{"compound": "monoclinic MnPtSe₄", "space_group": "C2/m, #12", "system": "freestanding sheet, 1 ML", "method": "r2SCAN+rVV10", "remark": "not the ground state", "ΔHf [eV/atom]": -0.46}
{"compound": "monoclinic RbZnI₃", "space_group": "C2/m, #12", "method": "r2SCAN+D3(BJ)+SOC", "remark": "doubtful: it includes the strain energy of another functional's geometry", "ΔHf [eV/atom]": -1.31}
{"compound": "tetragonal LaPd₆Te₂", "space_group": "I4mm, #107", "method": "BEEF-vdW", "remark": "doubtful: it includes the strain energy of another functional's geometry", "ΔHf [eV/atom]": -0.52}
{"compound": "Ba2Ag2Al2Ga3Sn", "space_group": "C2", "method": "SevenNet-l3i5 (machine-learned potential)", "ΔHf [eV/atom]": -0.39}
{"compound": "monoclinic InAl₄As₂Sb₃", "space_group": "Cm, #8", "method": "PBEsol", "ΔHf [eV/atom]": -0.20}
{"compound": "tetragonal BaScP", "space_group": "P4/nmm, #129", "method": "LDA", "remark": "doubtful: it includes the strain energy of another functional's geometry", "ΔHf [eV/atom]": -1.00}
{"compound": "tetragonal La₃AuGa₂", "space_group": "P4/mmm, #123", "method": "r2SCAN", "ΔHf [eV/atom]": -0.70}
{"compound": "tetragonal SrLaSi₄", "space_group": "I4̄m2, #119", "method": "LDA", "remark": "doubtful: it includes the strain energy of another functional's geometry", "ΔHf [eV/atom]": -0.58}
{"compound": "orthorhombic Sc₃Mn₂IrSn₃", "space_group": "Amm2, #38", "method": "BLYP", "remark": "doubtful: it includes the strain energy of another functional's geometry", "ΔHf [eV/atom]": -0.36}
{"compound": "monoclinic Hf₄PtS₁₀", "space_group": "C2/m, #12", "system": "freestanding sheet, 1 ML", "method": "r2SCAN+D3(BJ)", "ΔHf [eV/atom]": -1.51}
{"compound": "MoNiB2", "space_group": "P21/m", "method": "r2SCAN", "ΔHf [eV/atom]": -0.36}
{"compound": "orthorhombic FeCo₆Ni₅", "space_group": "Immm, #71", "method": "PBEsol", "ΔHf [eV/atom]": 0.00}